| Compound | Symmetry | Case | experiment | Functional | Theoretical E_gap [eV] |
|---|---|---|---|---|---|
| Mn5Ge | P-3m1 | - | - | HSE06 | 0.00 |
| La2TaNbO8 | Cm | - | - | DD-r²SCANH | 5.19 |
| TiSnS4 | P-3m1 | (0001) biaxial strain, ε = +0.75% | - | r²SCAN+D3(BJ) | 0.66 |
| BiSeBr | P21/m | - | BiSeBr (Pnma): optical gap = 1.5 eV (light polarised E parallel to c) | HSE06+D3(BJ) | 1.70 |